Formula, Space group, Method, Result
RbMnPuBr6, P-31c, r2SCAN+U+rVV10, size of the spin moment per manganese atom with spin-orbit interaction included 4.56 μ_B; size of the spin moment per plutonium atom with spin-orbit interaction included 4.63 μ_B
orthorhombic PtPdAgO4, No. 74, r2SCAN, size of the spin moment per palladium atom with spin-orbit interaction included 0.51 μ_B
rhombohedral NpLi2NaI6, No. 146, r2SCAN+rVV10, size of the spin moment per neptunium atom with spin-orbit interaction included 3.72 μ_B; total spin moment M_spin with spin–orbit coupling (SOC) 3.88 μB per formula unit
rhombohedral TiCe3Tl3S8, No. 166, r2SCAN+rVV10, size of the spin moment per cerium atom with spin-orbit interaction included 0.93 μ_B; total spin moment M_spin with spin–orbit coupling (SOC) 1.07 μB per formula unit
CoAmO3, C2/m, r2SCAN+U, size of the spin moment per americium atom with spin-orbit interaction included 5.27 μ_B; total spin moment M_spin with spin–orbit coupling (SOC) 5.83 μB per formula unit
triclinic FeRbSbF6, No. 1, r2SCAN+U, size of the spin moment per iron atom with spin-orbit interaction included 3.36 μ_B; total spin moment M_spin with spin–orbit coupling (SOC) 4.00 μB per formula unit
monoclinic PuSrK2Br6, No. 14, r2SCAN+U, size of the spin moment per plutonium atom with spin-orbit interaction included 5.44 μ_B; total spin moment M_spin with spin–orbit coupling (SOC) 5.87 μB per formula unit
rhombohedral NpY3Rb3S8, No. 166, r2SCAN+rVV10, size of the spin moment per neptunium atom with spin-orbit interaction included 2.78 μ_B